Calculated properties

1. Hf7Rh2B11 (P-3m1, no. 164): r2SCAN meta-GGA ρ_calc 11.67 g/cc, energy relative to competing phases 90 meV per atom, cohesive energy 7.13 eV per atom, Fermi-level density of states 0.24 per eV per atom
2. AlIrV2O8 (C2/m): r²SCAN+U ρ_calc 5.32 g/cc, energy relative to competing phases 51 meV per atom
3. Gd2Y3Sc27O48 (R-3, no. 148): r2SCAN meta-GGA ρ_calc 4.29 g/cc, energy relative to competing phases 27 meV per atom, cohesive energy 7.14 eV per atom
4. Mg3Ga9As11 (R3m, no. 160): r2SCAN meta-GGA bulk elastic modulus 66 GPa
5. SrBiSe2 (R-3m, no. 166): r²SCAN+rVV10 ρ_calc 6.40 g/cc, energy relative to competing phases 247 meV per atom, cohesive energy 3.59 eV per atom, Fermi-level density of states 0.57 per eV per atom
6. (01-18) HfTi2Mo3C6 surface (R3m, no. 160): r2SCAN meta-GGA specific surface energy 2.66 J m⁻²
7. Cs3(CO3)Cl (R-3c, no. 167): HSE06 hybrid DFT calculated minimum direct band gap 5.11 eV
8. pyrochlore Hg2Ta2O7: r²SCAN+rVV10 V/N 13.0 Å³/atom
9. ordered Ge0.25Si0.75C (P6_3mc, no. 186): r2SCAN meta-GGA enthalpy of formation -0.12 eV per atom
10. HoZnPO (R-3m, no. 166): r²SCAN+rVV10 enthalpy of formation -2.15 eV per atom
11. Ac2Si2S7 (P-1, no. 2): HSE06 hybrid DFT calculated minimum direct band gap 3.62 eV, calculated Eg^SOC 3.54 eV
12. Ti16Os16Ir16Ga15Ge (I-43m, no. 217), H_i: r2SCAN meta-GGA Eb of one added H atom -1.24 eV, relaxation volume of one H interstitial 4.4 Å^3, change in total magnetic moment of the cell on adding one H atom 0.00 μ_B
13. (100) MgZn2TeSe2 surface (Cmc2_1, no. 36): r²SCAN+rVV10 specific surface energy 0.46 J m⁻²
14. (011) Ni3Os2Al6 surface (Immm, no. 71), no spin: r2SCAN meta-GGA work function Φ 3.97 eV
15. (010) Ni3Cu6Ag2Au2Al6 surface (Cmmm, no. 65), no spin: r2SCAN meta-GGA work function Φ 4.22 eV
16. (10-13) Ta4SiC3 surface (P6_3/mmc, no. 194): r2SCAN meta-GGA specific surface energy 2.35 J m⁻²